DFT results

Calculations on a Sb substitutional on N in wurtzite AlN (charge +3, spin 3/2, about C3v symmetry, nucleus: Al with 4 N at 1.85 to 1.91 Å, 4.93 Å from the atom with the most spin, mean of 6 alike) with HSE06 hybrid DFT (remark: the ground state is unsure; the isotropic part lacks core polarization) yield a smallest-magnitude principal value of the ²⁷Al hyperfine tensor of 1.30 MHz, an intermediate-magnitude principal value of the ²⁷Al hyperfine tensor of 1.34 MHz and a principal ²⁷Al hyperfine coupling of largest magnitude of 3.39 MHz.